Calculated properties

Task: estimate the transition-state theory on HSE06-D3(BJ)//r2SCAN+rVV10 result for the reaction O-H* + Ru(EtCp)(dmpd) → O-Ru(EtCp)* + Hdmpd (Ru(EtCp)(dmpd) = (2,4-dimethylpentadienyl)(ethylcyclopentadienyl)ruthenium) on SiOCH, modeled as methylated amorphous SiO2 with 2.8 Si-CH3 and 1.4 OH per nm² (1.45 nm² surface unit cell, gas-phase pressure of 10 Pa) (remark: not checked against measurements; one patch of a glass that a learned potential made; the slab may have a lower form).
Answer: Arrhenius activation energy of the gaseous product's desorption step, 250 °C 1.54 eV and log10(k_des/s⁻¹) of the gaseous product at 250 °C 4.9